Simulation summary

an In vacancy near the interface of pseudomorphic In0.5Ga0.5As on InP(001), 0.8 Å into the InP from interface 1, at a site bonded to 2 As + 2 P, Fermi level at the VBM of In0.5Ga0.5As, against tetragonal In; DFT-HSE06 (remark: one site in one model; a broken-symmetry spin state; a hybrid's energy for a metal is a doubtful reference; not checked against measurements); E_form(q = -1) 4.29 eV
O atom on Si-terminated IrSi(011) with axes b < a < c and an OH precoverage of 2.5 nm⁻², 1.57 nm² cell; r2SCAN+rVV10//rev-vdW-DF2 (remark: the same calculation in rev-vdW-DF2 missed its lab check on clean surfaces); formation energy relative to H2O(g) and H2(g) -0.06 eV; E_ads − E_ads(clean surface), positive if weaker -0.21 eV
Ni(Me-amd) adsorbed on Al-terminated NiAl(100), Me-amd: N,N'-dimethylacetamidinate; optB88-vdW//rev-vdW-DF2 (remark: the same calculation in rev-vdW-DF2 missed its lab check); reaction energy to form it from solid nickel and gaseous CH4, NH3 and H2 1.36 eV
Ta(CH3O)4(NH) on N-terminated ε-TaN(10-11); r2SCAN+rVV10//rev-vdW-DF2 (remark: the same calculation in rev-vdW-DF2 missed its lab check); formation energy (reference states: Ta(s), CH4(g), H2O(g), NH3(g), H2(g)) -3.68 eV
cyclo[CCCCHCHCH] adsorbed on Si-terminated tetragonal WSi2(112) precovered with 14.5 Si per nm², 1.24 nm² cell; optB88-vdW//rev-vdW-DF2 (remark: the same calculation in rev-vdW-DF2 missed its lab check on clean surfaces; the surface itself rearranges; the layer rearranges into a lower form than its reference; the search may have missed a lower arrangement of the layer); formation energy relative to CH4(g) and H2(g) 6.29 eV; E_ads − E_ads(clean surface), positive if weaker -0.28 eV
CCHCH2CHC on Pt(111); RPBE//rev-vdW-DF2 (remark: the same calculation in rev-vdW-DF2 missed its lab check); formation energy relative to CH4(g) and H2(g) 6.28 eV
gallium vacancy near the interface of SiO2 with the (1-100) surface of GaN, 6.3 Å into the GaN from interface 1, at a site bonded to 4 N, Fermi level at the VBM of GaN, against α-Ga; DFT-HSE06 (remark: one site in one model; the defect moves or rebonds away from this site; a hybrid's energy for a metal is a doubtful reference; not checked against measurements); E_form(q = +4) 5.21 eV; E_form(q = +3) 5.20 eV; E_form(q = +2) 6.11 eV
interstitial O near the interface of Hf0.5Zr0.5O2/SiO2 on Si(001), 0.7 Å into the amorphous SiO2 from interface 2, the first interface of SiO2 with Hf0.5Zr0.5O2, bonded to 1 Hf + 2 Zr at charge 0, bonded to 1 Hf + 2 Si at charge -2, Fermi level at the VBM of Si, against O2 molecules; HISS (remark: one site in one model; its depth differs with its charge; not checked against measurements); E_form(q = -1) 1.73 eV; E_form(q = -2) -0.98 eV
Si at the Ga site near the Si3N4-on-Al0.25Ga0.75N polar-face interfaces, 3.9 Å into the Al0.25Ga0.75N from interface 2, the N face, (000-1), of Al0.25Ga0.75N against Si3N4, at a site bonded to 4 N, Fermi level at the VBM of Al0.25Ga0.75N, against Si and α-Ga; DFT-HSE06 (remark: one site in one model; a hybrid's energy for a metal is a doubtful reference; not checked against measurements); E_form(q = +1) -3.40 eV
cyclo[CH(O)CHCHCHCH] adsorbed on Rh(100); r2SCAN+rVV10//rev-vdW-DF2 (remark: the same calculation in rev-vdW-DF2 missed its lab check); formation energy relative to H2O(g), CH4(g) and H2(g) 4.57 eV
O interstitial defect in amorphous InGaZnO4, cooling rate = 3 K/ps, at a site where it rests at charge 0 as a peroxide ion, with O bonded to Ga at 2.01 Å, In at 2.19 Å, In at 2.30 Å, and O bonded to Zn at 1.96 Å, In at 2.42 Å, Fermi level at the conduction band minimum, against ½O2; DD-PBE0 (remark: a learned potential made the glass; not checked against measurements, and a related check on crystals missed; one site in one model); E_form, charge state 0 1.12 eV; E_form, charge state -2 -1.44 eV
N vacancy near the Si3N4/GaN interface, polar faces of GaN, 0.8 Å into the GaN from interface 2, the N face, (000-1), of GaN against Si3N4, at a site bonded to 3 Ga + 1 Si, Fermi level at the VBM of GaN, against N2 molecules; DFT-r2SCAN (remark: one site in one model; not checked against measurements); E_form(q = +1) 2.32 eV; E_form(q = 0) 4.41 eV
Ti(cyclo[CCHCHCHCH])(N(CH3)2)3 adsorbed on Si/Ti-terminated C54-TiSi2(131) (axes a < b < c); r2SCAN+rVV10//rev-vdW-DF2 (remark: the same calculation in rev-vdW-DF2 missed its lab check; an adsorbate's ring lies on the surface, and has nearly left its metal; some starts fell apart, so it may be short-lived); reaction energy to form it from solid titanium and gaseous CH4, NH3 and H2 8.10 eV
hydrogen interstitial near the interface between orthorhombic HfO2(100) and amorphous SiO2, 3.5 Å into the orthorhombic HfO2 from interface 1, bonded to 1 O at charge +1, bonded to 3 Hf at charge -1, Fermi level at the VBM of orthorhombic HfO2, against H2 molecules; DFT-r2SCAN (remark: one site in one model; the H stays a proton, with its electrons on the stack's own atoms; not checked against measurements); E_form(q = 0) 2.75 eV
CH2CHCHC adsorbed on Al/Cu-terminated η2-CuAl(001) (axes b < c < a); rev-vdW-DF2 (remark: this method missed its lab check); formation energy relative to CH4(g) and H2(g) 4.60 eV
interstitial Cl in non-crystalline Ga-Zn oxide of metal ratio Ga:Zn = 1:1, at a site where it rests at charge -1 as a chloride ion, with Cl bonded to Zn at 2.34 Å, Zn at 2.34 Å, Fermi level at the conduction band minimum, against ½Cl2; DFT-HSE06 (remark: a learned potential made the glass; not checked against measurements; one site in one model); E_form, charge state -1 -1.13 eV
an O vacancy near the interface of amorphous Al2O3 on monolayer MoS2, 5.3 Å into the amorphous Al2O3 from interface 2, at a site bonded to 3 Al, Fermi level at the VBM of monolayer MoS2, against O2 molecules; HISS (remark: one site in one model; not checked against measurements); E_form(q = +1) 4.57 eV; E_form(q = 0) 6.97 eV
OH adsorbed on Ir(111) precovered with 1.9 acac per nm², 1.61 nm² cell, acac: acetylacetonate; r2SCAN+rVV10//rev-vdW-DF2 (remark: the same calculation in rev-vdW-DF2 missed its lab check on clean surfaces); formation energy relative to H2O(g) and H2(g) -0.07 eV
NH2 adsorbed on Ru(10-15) precovered with 1.8 PhEt per nm², 1.69 nm² cell, PhEt: ethylbenzene; RPBE//rev-vdW-DF2 (remark: the same calculation in rev-vdW-DF2 missed its lab check on clean surfaces); formation energy relative to NH3(g) and H2(g) -0.59 eV
atomic H on NbSi2(10-12), Si termination, precovered by 13.7 Si per nm², 1.53 nm² cell; rev-vdW-DF2 (remark: this method missed its lab check on clean surfaces; the layer has a lower arrangement that the search missed); formation energy referenced to gas-phase H2 -0.43 eV; E_ads − E_ads(clean surface), positive if weaker 0.02 eV
SiHCl2 on CH2CHCH2-precovered (2.9 nm⁻²) Ni-terminated δ-Ni2Si(100), b<a<c, 1.05 nm² cell; r2SCAN+rVV10//rev-vdW-DF2 (remark: the same calculation in rev-vdW-DF2 missed its lab check on clean surfaces); formation energy relative to HCl(g), SiH4(g) and H2(g) -2.83 eV; E_ads − E_ads(clean surface), positive if weaker 0.93 eV
C_i in the interfacial region of Si4O5N2 on Si(001), 0.7 Å into the Si from interface 2, bonded to 1 H + 3 Si at charge +2, bonded to 3 Si at charge -2, Fermi level at the VBM of Si, against graphite; HISS (remark: one site in one model; includes a wider rearrangement of the stack; its rebonding leaves an atom further out short of a bond; not converged with the cell's size; not checked against measurements); E_form(q = -2) 5.59 eV
near-interfacial O_i defect in an a-ZrO2/a-SiO2 stack, 0.8 Å into the amorphous ZrO2 from interface 1, bonded to 2 O at charge +2, bonded to 3 Zr at charge -2, Fermi level at the VBM of amorphous ZrO2, against O2 molecules; HISS (remark: one site in one model; its depth differs with its charge; not checked against measurements); E_form(q = +1) -0.53 eV
Al(dmap)(CH3) adsorbed on Al/Cu-terminated θ-CuAl2(101), dmap: 1-dimethylamino-2-propoxide; r2SCAN+rVV10//rev-vdW-DF2 (remark: the same calculation in rev-vdW-DF2 missed its lab check); formation energy (reference states: Al(s), CH4(g), H2O(g), NH3(g), H2(g)) 2.33 eV
CH2CHCH2 adsorbate on the N/Ti-terminated TiN(100) facet; r2SCAN+rVV10//rev-vdW-DF2 (remark: the same calculation in rev-vdW-DF2 missed its lab check); formation energy relative to CH4(g) and H2(g) 2.61 eV
a Si vacancy near the interface of HfO2/SiO2 on Si0.75Ge0.25(001) strained to Si, 7.3 Å into the Si0.75Ge0.25 from interface 4, the lower (001) face of Si0.75Ge0.25 against SiO2, at a site bonded to 1 Ge + 3 Si, Fermi level at the VBM of Si0.75Ge0.25, against Si; DFT-r2SCAN (remark: one site in one model; includes a wider rearrangement of the stack; not converged with the cell's size; not checked against measurements); E_form(q = -1) 3.57 eV
Sn on In's site near the interface of amorphous HfO2 on amorphous In3GaZn2O8, 6.3 Å into the amorphous In3GaZn2O8 from interface 2, at a site bonded to 5 O, Fermi level at the VBM of amorphous In3GaZn2O8, against grey Sn and tetragonal In; DFT-r2SCAN (remark: one site in one model; not checked against measurements); E_form(q = +1) -1.12 eV
O_i in the interfacial region of Al2O3 on Si(001), 5.2 Å into the amorphous Al2O3 from interface 2, the lower (001) face of Si against Al2O3, bonded to 2 Al + 1 O at charge 0, bonded to 3 Al at charge -2, Fermi level at the VBM of Si, against O2 molecules; HISS (remark: one site in one model; its depth differs with its charge; not checked against measurements); E_form(q = -2) -1.18 eV
interstitial H near the interface of amorphous Al2O3 on ZnO(11-20), 1.8 Å into the amorphous Al2O3 from interface 1, bonded to 1 O at charge +1, bonded to 1 Al at charge -1, Fermi level at the VBM of ZnO, against H2 molecules; HISS (remark: one site in one model; not checked against measurements); E_form(q = 0) 2.49 eV; E_form(q = -1) 4.71 eV
atomic H adsorbed on Al-terminated γ-TiAl(110) precovered with 3.7 CH3CH(CH3)O per nm², 1.37 nm² cell; rev-vdW-DF2 (remark: this method missed its lab check on clean surfaces; the search may have missed a lower arrangement of the layer); formation energy referenced to gas-phase H2 -0.74 eV; E_ads − E_ads(clean surface), positive if weaker -0.17 eV
RhCl adsorbed on the AlCl-precovered (5.9 nm⁻²), Al/Rh-terminated RhAl(110) surface, 1.01 nm² cell; optB88-vdW//rev-vdW-DF2 (remark: the same calculation in rev-vdW-DF2 missed its lab check on clean surfaces; an adsorbed state may be short-lived); formation energy w.r.t. Rh(s) + HCl(g) + H2(g) -1.81 eV; E_ads − E_ads(clean surface), positive if weaker -1.53 eV
Al vacancy near the interface of pseudomorphic Al0.5Ga0.5N on GaN(0001), 1.6 Å into the Al0.5Ga0.5N from interface 1, the Ga face, (0001), of GaN against Al0.5Ga0.5N, at a site bonded to 4 N, Fermi level at the VBM of GaN, against fcc Al; DFT-r2SCAN (remark: one site in one model; the defect moves or rebonds away from this site; not checked against measurements); E_form(q = +3) 8.95 eV